First-principles data

compound	system	functional	remark	result
fluorinated monoclinic HfO2(-111) surface at a F coverage of 18.3 nm⁻²	reaction Hf(NMe2)2* + F* + Ga(NMe2)3(g) → Hf(NMe2)3* + GaF(NMe2)2(g) at a top Hf atom (originally bonded to 6 F; already out on the surface, 6.3 Å from its lattice site), rebuilt surface structure, A_cell = 1.31 nm²	ωB97M-V//r²SCAN+rVV10	not checked against measurements; includes a rearrangement of the surface; the last uptake includes an O atom's return to its site; the surface has many rebuilt forms, and lower ones may exist; the surface is metastable, as it has a lower form	ΔE of ligand uptake 0.71 eV
gas-phase reaction WCl6 + PH3 → W(PH2)Cl5 + HCl	-	transition-state theory with Eckart tunneling on PBE0-D3(BJ)//ωB97X-D3(BJ)	the same calculation in ωB97M-V missed its lab check on rates	log10 k at 100 °C (high-pressure limit, k in cm³ molecule⁻¹ s⁻¹) -29.2; log10 k at 200 °C (high-pressure limit, k in cm³ molecule⁻¹ s⁻¹) -25.8; log10 k at 300 °C (high-pressure limit, k in cm³ molecule⁻¹ s⁻¹) -23.4; log10 k at 400 °C (high-pressure limit, k in cm³ molecule⁻¹ s⁻¹) -21.8
*HCOOH → *CHOH + *O on Mo(321) predosed with fluorine to 10.8 atoms nm⁻²	surface cell area 1.11 nm²	rev-vdW-DF2	-	TS O···C distance (bond cleavage) 1.75 Å; ν_imag of the transition state (magnitude, slab frozen) 170 cm^-1; total net Bader charge of the adsorbed species in the TS geometry -0.79 e; ZPVE correction to the forward barrier height -0.05 eV
[Hf(C3H2O4)2(OH)2]2− in water	octahedral, singlet, ligand bound by 4 carboxyl O; ligand, in any protonation state: malonate	ωB97M-V/SMD//B3LYP-D4 with no outer waters	-	ε_HOMO -9.935 eV; energy of the lowest unoccupied molecular orbital (which may be diffuse) 0.829 eV; continuum solvation energy -704.0 kJ/mol; total dipole moment (COM origin) 2.72 D
a-InGaZnO (In:Ga:Zn = 1:1:2)	Zn atom (bonded to 5 O; 2.81 Å from the defect) at interstitial H (charge +1; as a hydroxyl; nearest metals Zn at 2.4 Å, Zn at 2.6 Å, Zn at 2.8 Å, Ga at 2.9 Å and In at 3.0 Å)	LAK on r²SCAN geometries	such values missed their lab check; a learned potential made the glass; includes a lasting rearrangement of the glass	⁶⁷Zn quadrupolar coupling constant C_Q 28.3 MHz
volume diffusion of oxygen in iridium	-	RPBE	the same calculation in r2SCAN missed its lab check	sum of migration energy and any defect formation energy 2.63 eV
pre-reaction complex of the gas-phase protolysis In(NH2)2F + NH3 → In(NH2)3 + HF	singlet state	PBE0-D3(BJ)//ωB97X-D3(BJ)	not checked against measurements	enthalpy minus the summed enthalpies of the isolated reactants, all at 298 K -88.1 kJ/mol
single-layer α-In2Se3-structured AlGaSe3 with atomic planes Se/Al/Se/Ga/Se from the bottom up	also polar but AbBaC-stacked, fixed at the polar form's lattice parameter, the polar form having its fourfold metal underneath	DFT-LDA	not checked against measurements	relative energy with respect to the polar structure -2.55 meV per 5-atom cell